Simulation summary

ωB97M-V/SMD//B3LYP-D4 with no outer waters predicts that aqueous [Al(C6H5O)(H2O)5]²⁺ (octahedral, singlet, ligand bound by 1 phenolic O; ligand, in any protonation state: phenolate) has a Wiberg bond order from Al to the ligand's phenolic O of 0.54, a lowest Al–H2O bond order (Wiberg) of 0.34 and a WBI_max(Al–OH₂) of 0.36.